Relaxed structures from a DFT study of the reaction B(C2H5)2* → BH(C2H5)* + C2H4(g) (β-hydride elimination; the group's β H atom goes to the B atom that bore the alkyl) at the two atoms of one dimer (Ge-B(C2H5)2 and Ge-H) on otherwise H-covered Si(001)-2×1, with its top layer of Ge

They can include metastable forms, forms that only their symmetry keeps from distorting, and reference structures, such as a clean host or a free molecule. Many lattices were held, and may come from another functional. Learned potentials proposed many of the starting structures, and made any amorphous part.

A slab (1 B, 4 C, 16 Ge, 57 H and 96 Si atoms), relaxed in r2SCAN+rVV10 with the first 64 atoms held:
174
Lattice="15.3748 0 0 0 15.3748 0 0 0 27.5" pbc="T T F"
H 1.922 0.789 6
H 5.766 0.789 6
H 9.609 0.789 6
H 13.453 0.789 6
H 1.922 3.055 6
H 5.766 3.055 6
H 9.609 3.055 6
H 13.453 3.055 6
H 1.922 4.633 6
H 5.766 4.633 6
H 9.609 4.633 6
H 13.453 4.633 6
H 1.922 6.899 6
H 5.766 6.899 6
H 9.609 6.899 6
H 13.453 6.899 6
H 1.922 8.476 6
H 5.766 8.476 6
H 9.609 8.476 6
H 13.453 8.476 6
H 1.922 10.742 6
H 5.766 10.742 6
H 9.609 10.742 6
H 13.453 10.742 6
H 1.922 12.32 6
H 5.766 12.32 6
H 9.609 12.32 6
H 13.453 12.32 6
H 1.922 14.586 6
H 5.766 14.586 6
H 9.609 14.586 6
H 13.453 14.586 6
Si 1.922 1.922 6.968
Si 5.766 1.922 6.968
Si 9.609 1.922 6.968
Si 13.453 1.922 6.968
Si 1.922 5.766 6.968
Si 5.766 5.766 6.968
Si 9.609 5.766 6.968
Si 13.453 5.766 6.968
Si 1.922 9.609 6.968
Si 5.766 9.609 6.968
Si 9.609 9.609 6.968
Si 13.453 9.609 6.968
Si 1.922 13.453 6.968
Si 5.766 13.453 6.968
Si 9.609 13.453 6.968
Si 13.453 13.453 6.968
Si 0 1.922 8.327
Si 3.844 1.922 8.327
Si 7.687 1.922 8.327
Si 11.531 1.922 8.327
Si 0 5.766 8.327
Si 3.844 5.766 8.327
Si 7.687 5.766 8.327
Si 11.531 5.766 8.327
Si 0 9.609 8.327
Si 3.844 9.609 8.327
Si 7.687 9.609 8.327
Si 11.531 9.609 8.327
Si 0 13.453 8.327
Si 3.844 13.453 8.327
Si 7.687 13.453 8.327
Si 11.531 13.453 8.327
Si 3.874 0 9.685
Si 7.658 0 9.685
Si 11.558 0 9.683
Si 15.347 -0.001 9.683
Si 3.878 3.844 9.687
Si 7.657 3.844 9.686
Si 11.556 3.842 9.68
Si 15.35 3.842 9.679
Si 3.875 7.687 9.685
Si 7.657 7.687 9.685
Si 11.557 7.688 9.681
Si 15.349 7.687 9.681
Si 3.876 11.53 9.685
Si 7.656 11.532 9.685
Si 11.554 11.532 9.681
Si 15.347 11.533 9.678
Si 9.609 0.003 10.967
Si 1.925 3.839 10.963
Si 9.607 3.846 10.966
Si 1.924 7.684 10.965
Si 9.608 7.691 10.965
Si 1.922 11.532 10.96
Si 9.605 11.533 10.967
Si 1.923 15.371 10.967
Si 5.766 0 11.121
Si 5.769 3.849 11.13
Si 13.454 3.835 11.1
Si 5.766 7.686 11.124
Si 13.453 7.688 11.104
Si 5.768 11.526 11.126
Si 13.452 11.538 11.101
Si 13.453 15.373 11.111
Si 1.923 1.918 12.284
Si 9.61 1.925 12.285
Si 1.928 5.759 12.281
Si 9.608 5.769 12.282
Si 1.92 9.611 12.276
Si 9.603 9.611 12.285
Si 1.922 13.449 12.285
Si 9.607 13.455 12.285
Si 5.768 1.922 12.523
Si 13.453 1.919 12.507
Si 5.775 5.773 12.539
Si 13.454 5.755 12.485
Si 5.772 9.601 12.532
Si 13.45 9.62 12.488
Si 5.765 13.452 12.522
Si 13.451 13.452 12.509
Si 0.086 5.75 13.731
Si 11.449 5.762 13.73
Si 0.084 9.616 13.733
Si 11.442 9.619 13.733
Si 0.094 1.916 13.752
Si 3.743 1.919 13.764
Si 7.791 1.927 13.766
Si 11.438 1.923 13.755
Si 3.742 5.763 13.773
Si 7.806 5.797 13.783
Si 3.737 9.608 13.759
Si 7.796 9.579 13.781
Si 0.094 13.448 13.754
Si 3.742 13.449 13.765
Si 7.787 13.453 13.765
Si 11.434 13.453 13.756
Ge 8.374 0.002 15.04
Ge 10.864 0.002 15.034
Ge 0.659 3.84 15.029
Ge 3.15 3.838 15.042
Ge 8.384 3.853 15.035
Ge 10.875 3.852 15.025
Ge 0.626 7.682 14.992
Ge 3.106 7.69 15.017
Ge 10.894 7.689 14.99
Ge 0.662 11.524 15.03
Ge 3.153 11.526 15.039
Ge 8.367 11.524 15.033
Ge 10.86 11.528 15.029
Ge 0.666 15.37 15.032
Ge 3.156 15.371 15.038
Ge 8.402 7.691 15.128
H 5.836 5.831 16.424
H 0.067 7.682 16.424
H 11.535 7.688 16.39
H 7.809 0.002 16.47
H 11.436 0.002 16.461
H 0.084 3.847 16.454
H 3.709 3.829 16.474
H 7.835 3.839 16.473
H 11.449 3.859 16.452
H 3.571 7.721 16.477
H 0.087 11.519 16.456
H 3.718 11.522 16.469
H 7.81 11.531 16.468
H 11.435 11.524 16.455
H 0.094 15.372 16.46
H 3.721 15.373 16.469
H 5.678 8.31 16.751
B 7.789 7.647 17.109
C 5.783 6.255 17.433
C 6.275 7.721 17.455
H 9.834 9.402 17.547
H 4.743 6.188 17.762
H 9.739 6.913 17.936
H 6.382 5.616 18.089
C 8.882 7.536 18.213
H 6.113 8.133 18.46
C 9.379 8.982 18.45
H 8.562 9.646 18.745
H 8.469 7.144 19.151
H 10.133 9.007 19.241

A slab (1 B, 4 C, 16 Ge, 57 H and 96 Si atoms), relaxed in r2SCAN+rVV10 with the first 64 atoms held:
174
Lattice="15.3748 0 0 0 15.3748 0 0 0 27.5" pbc="T T F"
H 1.922 0.789 6
H 5.766 0.789 6
H 9.609 0.789 6
H 13.453 0.789 6
H 1.922 3.055 6
H 5.766 3.055 6
H 9.609 3.055 6
H 13.453 3.055 6
H 1.922 4.633 6
H 5.766 4.633 6
H 9.609 4.633 6
H 13.453 4.633 6
H 1.922 6.899 6
H 5.766 6.899 6
H 9.609 6.899 6
H 13.453 6.899 6
H 1.922 8.476 6
H 5.766 8.476 6
H 9.609 8.476 6
H 13.453 8.476 6
H 1.922 10.742 6
H 5.766 10.742 6
H 9.609 10.742 6
H 13.453 10.742 6
H 1.922 12.32 6
H 5.766 12.32 6
H 9.609 12.32 6
H 13.453 12.32 6
H 1.922 14.586 6
H 5.766 14.586 6
H 9.609 14.586 6
H 13.453 14.586 6
Si 1.922 1.922 6.968
Si 5.766 1.922 6.968
Si 9.609 1.922 6.968
Si 13.453 1.922 6.968
Si 1.922 5.766 6.968
Si 5.766 5.766 6.968
Si 9.609 5.766 6.968
Si 13.453 5.766 6.968
Si 1.922 9.609 6.968
Si 5.766 9.609 6.968
Si 9.609 9.609 6.968
Si 13.453 9.609 6.968
Si 1.922 13.453 6.968
Si 5.766 13.453 6.968
Si 9.609 13.453 6.968
Si 13.453 13.453 6.968
Si 0 1.922 8.327
Si 3.844 1.922 8.327
Si 7.687 1.922 8.327
Si 11.531 1.922 8.327
Si 0 5.766 8.327
Si 3.844 5.766 8.327
Si 7.687 5.766 8.327
Si 11.531 5.766 8.327
Si 0 9.609 8.327
Si 3.844 9.609 8.327
Si 7.687 9.609 8.327
Si 11.531 9.609 8.327
Si 0 13.453 8.327
Si 3.844 13.453 8.327
Si 7.687 13.453 8.327
Si 11.531 13.453 8.327
Si 3.873 0 9.685
Si 7.658 0 9.685
Si 11.558 0 9.683
Si 15.347 0 9.683
Si 3.877 3.844 9.686
Si 7.656 3.844 9.685
Si 11.557 3.842 9.68
Si 15.35 3.842 9.68
Si 3.875 7.687 9.685
Si 7.657 7.687 9.685
Si 11.557 7.687 9.681
Si 15.348 7.687 9.681
Si 3.876 11.531 9.685
Si 7.656 11.531 9.684
Si 11.555 11.532 9.681
Si 15.347 11.533 9.678
Si 1.922 0 10.967
Si 9.608 -0.001 10.967
Si 1.925 3.842 10.964
Si 9.607 3.843 10.965
Si 1.923 7.686 10.965
Si 9.608 7.687 10.965
Si 1.922 11.534 10.96
Si 9.605 11.53 10.967
Si 5.765 0 11.12
Si 13.452 -0.001 11.113
Si 5.768 3.85 11.128
Si 13.454 3.835 11.101
Si 5.765 7.686 11.123
Si 13.453 7.688 11.106
Si 5.767 11.526 11.125
Si 13.452 11.539 11.102
Si 1.922 1.922 12.284
Si 9.609 1.922 12.283
Si 1.926 5.762 12.283
Si 9.608 5.765 12.282
Si 1.92 9.613 12.275
Si 9.603 9.607 12.284
Si 1.922 13.452 12.285
Si 9.607 13.452 12.285
Si 5.766 1.923 12.521
Si 13.452 1.92 12.509
Si 5.774 5.773 12.537
Si 13.454 5.755 12.487
Si 5.771 9.602 12.529
Si 13.45 9.62 12.49
Si 5.765 13.452 12.52
Si 13.451 13.452 12.511
Si 0.086 5.755 13.735
Si 11.447 5.758 13.73
Si 0.085 9.62 13.734
Si 11.441 9.616 13.735
Si 0.094 1.92 13.754
Si 3.743 1.922 13.763
Si 7.789 1.924 13.762
Si 11.435 1.92 13.754
Si 3.742 5.767 13.773
Si 7.804 5.794 13.781
Si 3.738 9.61 13.757
Si 7.794 9.577 13.779
Si 7.786 13.45 13.763
Si 11.433 13.45 13.758
Si 0.095 13.452 13.755
Si 3.743 13.452 13.763
Ge 0.669 -0.001 15.033
Ge 3.159 0 15.038
Ge 8.368 -0.001 15.037
Ge 10.859 -0.001 15.033
Ge 0.661 3.844 15.03
Ge 3.152 3.841 15.041
Ge 8.378 3.85 15.032
Ge 10.868 3.847 15.025
Ge 0.629 7.688 14.995
Ge 3.109 7.694 15.019
Ge 10.893 7.684 14.99
Ge 0.666 11.528 15.031
Ge 3.157 11.528 15.037
Ge 8.362 11.52 15.032
Ge 10.855 11.524 15.03
Ge 8.4 7.689 15.124
H 5.805 5.83 16.431
H 0.07 7.688 16.428
H 11.533 7.684 16.391
H 0.098 0 16.461
H 3.725 0.001 16.468
H 7.803 0.002 16.468
H 11.43 0.001 16.461
H 0.087 3.849 16.457
H 3.712 3.83 16.474
H 7.829 3.835 16.469
H 11.44 3.853 16.452
H 3.576 7.724 16.478
H 0.092 11.521 16.457
H 3.725 11.522 16.467
H 7.803 11.529 16.467
H 11.43 11.521 16.457
H 5.679 8.308 16.776
B 7.789 7.625 17.104
C 5.772 6.247 17.443
C 6.28 7.708 17.467
H 9.842 9.371 17.567
H 4.736 6.19 17.787
H 9.746 6.88 17.912
H 6.374 5.598 18.086
C 8.887 7.495 18.201
H 6.136 8.115 18.476
C 9.377 8.94 18.459
H 8.553 9.598 18.752
H 8.479 7.086 19.135
H 10.12 8.958 19.26

A slab (1 B, 2 C, 16 Ge, 53 H and 96 Si atoms), relaxed in r2SCAN+rVV10 with the first 64 atoms held:
168
Lattice="15.3748 0 0 0 15.3748 0 0 0 27.5" pbc="T T F"
H 1.922 0.789 6
H 5.766 0.789 6
H 9.609 0.789 6
H 13.453 0.789 6
H 1.922 3.055 6
H 5.766 3.055 6
H 9.609 3.055 6
H 13.453 3.055 6
H 1.922 4.633 6
H 5.766 4.633 6
H 9.609 4.633 6
H 13.453 4.633 6
H 1.922 6.899 6
H 5.766 6.899 6
H 9.609 6.899 6
H 13.453 6.899 6
H 1.922 8.476 6
H 5.766 8.476 6
H 9.609 8.476 6
H 13.453 8.476 6
H 1.922 10.742 6
H 5.766 10.742 6
H 9.609 10.742 6
H 13.453 10.742 6
H 1.922 12.32 6
H 5.766 12.32 6
H 9.609 12.32 6
H 13.453 12.32 6
H 1.922 14.586 6
H 5.766 14.586 6
H 9.609 14.586 6
H 13.453 14.586 6
Si 1.922 1.922 6.968
Si 5.766 1.922 6.968
Si 9.609 1.922 6.968
Si 13.453 1.922 6.968
Si 1.922 5.766 6.968
Si 5.766 5.766 6.968
Si 9.609 5.766 6.968
Si 13.453 5.766 6.968
Si 1.922 9.609 6.968
Si 5.766 9.609 6.968
Si 9.609 9.609 6.968
Si 13.453 9.609 6.968
Si 1.922 13.453 6.968
Si 5.766 13.453 6.968
Si 9.609 13.453 6.968
Si 13.453 13.453 6.968
Si 0 1.922 8.327
Si 3.844 1.922 8.327
Si 7.687 1.922 8.327
Si 11.531 1.922 8.327
Si 0 5.766 8.327
Si 3.844 5.766 8.327
Si 7.687 5.766 8.327
Si 11.531 5.766 8.327
Si 0 9.609 8.327
Si 3.844 9.609 8.327
Si 7.687 9.609 8.327
Si 11.531 9.609 8.327
Si 0 13.453 8.327
Si 3.844 13.453 8.327
Si 7.687 13.453 8.327
Si 11.531 13.453 8.327
Si 3.872 0 9.683
Si 7.658 0 9.683
Si 11.562 -0.001 9.68
Si 15.347 -0.001 9.683
Si 3.873 3.844 9.684
Si 7.657 3.844 9.685
Si 11.556 3.844 9.683
Si 15.346 3.844 9.683
Si 3.873 7.687 9.685
Si 7.657 7.687 9.685
Si 11.557 7.687 9.682
Si 15.345 7.688 9.683
Si 3.875 11.53 9.684
Si 7.658 11.531 9.683
Si 11.56 11.532 9.68
Si 15.346 11.532 9.682
Si 1.922 -0.001 10.966
Si 9.611 -0.001 10.96
Si 1.922 3.844 10.966
Si 9.606 3.847 10.969
Si 1.921 7.687 10.965
Si 9.607 7.684 10.967
Si 1.922 11.533 10.963
Si 9.609 11.532 10.962
Si 5.764 0 11.115
Si 5.765 3.845 11.121
Si 13.45 3.843 11.112
Si 5.764 7.683 11.121
Si 13.45 7.689 11.112
Si 5.767 11.527 11.12
Si 13.452 11.534 11.11
Si 13.454 15.373 11.112
Si 1.922 1.922 12.283
Si 9.612 1.919 12.277
Si 1.92 5.765 12.285
Si 9.598 5.767 12.292
Si 1.92 9.611 12.279
Si 9.612 9.609 12.278
Si 1.922 13.452 12.285
Si 9.611 13.454 12.278
Si 5.765 1.921 12.516
Si 13.453 1.919 12.508
Si 5.765 5.764 12.528
Si 13.444 5.766 12.506
Si 5.771 9.602 12.523
Si 13.448 9.614 12.507
Si 5.764 13.452 12.513
Si 13.452 13.453 12.513
Si 0.086 5.762 13.747
Si 0.09 9.616 13.746
Si 7.786 13.45 13.75
Si 0.095 1.919 13.753
Si 3.743 1.923 13.76
Si 7.79 1.916 13.75
Si 11.436 1.919 13.751
Si 3.739 5.765 13.769
Si 7.783 5.776 13.782
Si 11.429 5.771 13.756
Si 3.742 9.609 13.756
Si 7.799 9.589 13.76
Si 11.43 9.614 13.752
Si 0.097 13.452 13.757
Si 3.745 13.453 13.761
Si 11.432 13.452 13.756
Ge 0.671 0 15.035
Ge 3.162 0 15.037
Ge 10.855 0 15.032
Ge 0.659 3.843 15.03
Ge 3.15 3.841 15.04
Ge 8.379 3.833 15.025
Ge 10.867 3.842 15.026
Ge 0.647 7.689 15.016
Ge 3.134 7.694 15.029
Ge 10.844 7.696 15.028
Ge 0.672 11.53 15.034
Ge 3.164 11.529 15.036
Ge 8.357 11.528 15.026
Ge 10.848 11.532 15.033
Ge 8.365 15.37 15.029
Ge 8.343 7.676 15.106
H 5.804 6.062 16.205
H 0.083 7.691 16.446
H 11.435 7.698 16.449
H 0.102 0 16.463
H 3.73 0 16.466
H 11.424 0.002 16.46
H 0.088 3.843 16.457
H 3.714 3.831 16.47
H 7.838 3.783 16.462
H 11.432 3.838 16.456
H 3.658 7.722 16.473
H 0.102 11.526 16.462
H 3.732 11.524 16.465
H 11.419 11.529 16.461
H 7.784 11.555 16.452
H 7.795 15.371 16.457
B 7.692 8.091 17.004
C 5.91 6.135 17.293
H 5.709 8.285 17.464
H 8.297 8.995 17.51
H 6.586 5.337 17.606
H 4.931 5.933 17.734
C 6.455 7.497 17.71
H 6.546 7.571 18.801
